Crystal & Space group & Case & Theory & Remark & Result \\
\hline
4H-SiC & - & interstitial titanium ($\mathrm{Ti_{i}}$), 4H polytype, charge +3, spin 1/2, about Cs symmetry, nucleus: Si with 4 C at 1.77 to 2.13 Å and 1 Ti at 2.23 Å, 2.23 Å from the atom with the most spin & PBEsol on HSE06 geometries & a mean over unlike nuclei or directions & net spin on the atom (in its Voronoi cell) 0.043 electrons \\
Si & - & gallium–vacancy pair ($\mathrm{Ga_{Si}}$–$\mathrm{V_{Si}}$), charge 0, spin 1/2, about Cs symmetry, nucleus: Si with 4 Si at 2.36 Å, 5.91 Å from the atom with the most spin, mean of 2 alike & DD-PBE0 on HSE06 geometries & - & net spin on the atom (in its Voronoi cell) 0.016 electrons \\
monoclinic HfO$_2$ & P2$_1$/c & oxygen vacancy ($\mathrm{V_{O}}$), charge -1, spin 1/2, on the O site with 4 Hf at a mean 2.20 Å, about C1 symmetry, nucleus: Hf with 6 O at 2.08 to 2.26 Å, with the most spin & HSE06 hybrid DFT & - & net spin on the atom (in its Voronoi cell) 0.248 electrons; net s spin on the atom (in its PAW sphere) 0.001 electrons; net p spin on the atom (in its PAW sphere) 0.003 electrons; net d spin on the atom (in its PAW sphere) 0.179 electrons \\